We ran revPBE0 on tetragonal barium dioxide and found that its calculated min. direct gap is 4.674 eV.
We ran MS1 on AlFeMnMo (P4mm) ((100) in-plane biaxial strain of +3.6%) and found that its N(E) within ~0.2 eV of EF is 0.332 states/eV per atom, its mean Fermi velocity ⟨vF⟩ is 3.217 10⁵ m/s, its strain energy is 43.64 meV per atom and its ⟨σ∥⟩ (tension positive) is 15.08 GPa.
When Cu2Hf (P6/mmm) (biaxially strained by +2.25% in the (0001) plane, cell otherwise fixed) is calculated with r²SCAN+SOC, the calculated electronic band gap is 0.0 eV.
When Ba2HfO6Zr (Fm-3m) (under an applied pressure of 20 GPa) is calculated with DFT-HSE06, the unit cell dimension a is 8.090 Å, the D_calc is 8.034 g/cm^3, the mean nearest-neighbor separation is 2.185 Å, the minimum distance from Zr to its nearest neighbors is 2.031 Å, the longest Zr bond length in the first coordination shell is 2.031 Å and the relative volume variation is -9.071 %.